Computed values

Within rVV10, a sheet of La2SeF2Cl2 (space group R-3m) (2 layers) is found to have a m$_h$* (harmonic average over directions) of 0.629 m_e.
Within DFT (PBEsol), a sheet of Hf$_2$S$_2$TeSe (remark: doubtful: the gap is so narrow that the bands may be inverted) is found to have an effective mass of electrons of 0.43 m_e.
Neutral Sn$_{\mathrm{i}}$ in Ba$_3$Zn$_2$Sn$_2$ (space group C2/m) (28-atom cell, μ$_i$ = μ$_i$(pure element)) was studied in r2SCAN meta-GGA, where its energy of formation equals -0.26 eV.
The (100) surface of HfSbTe (space group Immm) (9.6 Å film) was studied in r2SCAN meta-GGA, where its workfunction equals 4.30 eV.
Within HSE03, the (110) surface of MnRh5In4 (space group P4/mmm) (4.5 Å film) is found to have a calculated electronic band gap of 0.00 eV.
KGeF3 (space group P21/m) was studied in r2SCAN meta-GGA, where its calculated electronic band gap equals 4.38 eV.
Neutral V$_{\mathrm{Ge}}$ in Si$_4$GeSn$_3$ (space group P3m1) (32-atom cell, μ$_i$ = μ$_i$(pure element)) was studied in DFT (PBEsol), where its energy of formation equals 1.17 eV.
Ba$_3$CaMg (space group Cmcm) was studied in r²SCAN+SOC, where its average DOS within approximately ±0.4 eV of the Fermi level equals 1.360 states/eV per atom.